crystal  case  functional  remark  adsorption energy before reaction (negative if bound) [eV]  reaction energy (from the separated reactants to the separated products) [eV]  reaction energy (from the separated reactants to the separated products, at the best site found) [eV]  reaction energy (from the separated reactants to the adsorbed products, before desorption) [eV]
α-cristobalite SiO2(101) surface with 4.9 single silanols/nm²  etch step (*NH)Si(CH3)3 + H2O(g) → *NH2 + Si(CH3)3(OH)(g) (H2O breaking the last Si-N back bond), 1.63 nm² cell  RPBE//r2SCAN+rVV10  not checked against measurements  -0.22  -0.39  -0.49  -0.35